DFT results

When an unsupported 0.94-nm-thick nanosheet with (110) faces, made of rhodium metal (Fm-3m, #225) (number of atomic layers N = 7) is calculated with PBEsol on rescaled r²SCAN geometries (remark: functionals differ widely on its moments), the maximum magnetic moment per atomic site is 0.00 μ_B.

We ran r2SCAN on a free-standing 0.68 nm thick (11-20) film of Ru (P63/mmc) (5 atomic layers) (remark: magnetic here, unlike the bulk, perhaps spuriously; functionals differ widely on its moments) and found that its maximum magnetic moment per atomic site is 1.02 μ_B, its minimum atomic magnetic moment m_min (negative when opposite to the largest moment) is 0.04 μ_B and its net total of the atom-resolved magnetic moments (10-atom cell) is 4.36 μ_B.

We ran RPBE on rescaled r²SCAN geometries on a free-standing 0.59 nm diameter [111] nanowire of CoSi (P213) (20 atoms per repeat, as Co10Si10) (remark: a lower magnetic state may have been missed) and found that its maximum magnetic moment per atomic site is 1.27 μ_B, its minimum atomic magnetic moment m_min (negative when opposite to the largest moment) is -0.02 μ_B and its net total of the atom-resolved magnetic moments (20-atom cell) is 8.90 μ_B.

We ran RPBE on rescaled PBEsol geometries on an unsupported 0.74-nm-thick nanosheet with (11-20) faces, made of cobalt (P63/mmc, #194) (number of atomic layers N = 6) and found that its maximum magnetic moment per atomic site is 1.91 μ_B, its minimum atomic magnetic moment m_min (negative when opposite to the largest moment) is 1.66 μ_B and its net total of the atom-resolved magnetic moments (12-atom cell) is 21.08 μ_B.

We ran r2SCAN on an unsupported 1.1-nm-thick nanosheet with (100) faces, made of molybdenum (Im-3m, #229) (7 atomic layers thick, top surface covered by an ordered nitrogen overlayer at 10.1 atoms nm⁻²) (remark: magnetic here, unlike the bulk, perhaps spuriously; another spin state competes) and found that its maximum magnetic moment per atomic site is 0.49 μ_B, its minimum atomic magnetic moment m_min (negative when opposite to the largest moment) is -0.06 μ_B and its net total of the atom-resolved magnetic moments (8-atom cell) is 0.55 μ_B.

When a free-standing 1.64 nm diameter [100] nanowire of TaAs (I41md) (42 atoms per repeat, as Ta21As21) is calculated with r2SCAN (remark: partly reconstructed from the ideal cut; magnetic here, unlike the bulk, perhaps spuriously; functionals differ widely on its moments; its moments gain little, and may vanish with more k-points), the maximum magnetic moment per atomic site is 0.17 μ_B, the minimum atomic magnetic moment m_min (negative when opposite to the largest moment) is -0.05 μ_B and the net total of the atom-resolved magnetic moments (42-atom cell) is 0.43 μ_B.

We ran RPBE on rescaled r²SCAN geometries on a suspended 1.02 nm diameter [100]-oriented nanowire of niobium arsenide (I41md, #109) (16 atoms/cell, cell formula Nb8As8) (remark: partly reconstructed from the ideal cut) and found that its maximum magnetic moment per atomic site is 0.97 μ_B, its minimum atomic magnetic moment m_min (negative when opposite to the largest moment) is -0.06 μ_B and its net total of the atom-resolved magnetic moments (16-atom cell) is 1.79 μ_B.

We ran PBEsol on rescaled r²SCAN geometries on a suspended 0.57 nm diameter [111]-oriented nanowire of tantalum (Im-3m, #229) (periodic cell containing 4 atoms) (remark: partly reconstructed from the ideal cut) and found that its maximum magnetic moment per atomic site is 0.19 μ_B, its minimum atomic magnetic moment m_min (negative when opposite to the largest moment) is 0.05 μ_B and its net total of the atom-resolved magnetic moments (4-atom cell) is 0.48 μ_B.

When a free-standing 0.64 nm diameter [111] nanowire of CoAl (Pm-3m) (14 atoms per repeat, as Al7Co7) is calculated with PBEsol (remark: a lower magnetic state may have been missed), the maximum magnetic moment per atomic site is 0.70 μ_B, the minimum atomic magnetic moment m_min (negative when opposite to the largest moment) is -0.03 μ_B and the net total of the atom-resolved magnetic moments (14-atom cell) is 4.42 μ_B.

We ran PBEsol on rescaled r²SCAN geometries on a suspended 0.64 nm diameter [100]-oriented nanowire of nickel monosilicide (Pnma, #62) (14 atoms/cell, cell formula Ni7Si7) (remark: partly reconstructed from the ideal cut; functionals differ widely on its moments) and found that its maximum magnetic moment per atomic site is 0.00 μ_B.

We ran PBEsol on rescaled r²SCAN geometries on a suspended 0.63 nm diameter [2-1-10]-oriented nanowire of osmium (P63/mmc, #194) (periodic cell containing 6 atoms) and found that its maximum magnetic moment per atomic site is 0.00 μ_B.

We ran RPBE on rescaled r²SCAN geometries on a suspended 1.15 nm diameter [110]-oriented nanowire of nickel monoaluminide (Pm-3m, #221) (36 atoms/cell, cell formula Al18Ni18) (remark: functionals differ widely on its moments; its moments gain little, and may vanish with more k-points) and found that its maximum magnetic moment per atomic site is 0.00 μ_B.